With HSE06 with r2SCAN's spin-orbit shift, we obtain for a bilayer with MgAl2Se4 on top of phosphorene a calculated energy gap of phosphorene of 1.55 eV and a calculated energy gap of MgAl2Se4 of 2.10 eV.

Calculations on PtSSe on PtTe2 with HSE06 with r2SCAN's spin-orbit shift yield a calculated energy gap of PtTe2 of 0.646 eV and a calculated energy gap of PtSSe of 2.11 eV.

With HSE06 with r2SCAN's spin-orbit shift, we obtain for a bilayer with MoS2 on top of WSi2N4 a calculated energy gap of WSi2N4 of 2.73 eV and a calculated energy gap of MoS2 of 2.07 eV.

Calculations on PtS2 on Mo0.25W0.75Se2 with HSE06 with r2SCAN's spin-orbit shift yield a calculated energy gap of Mo0.25W0.75Se2 of 1.74 eV and a calculated energy gap of PtS2 of 2.62 eV.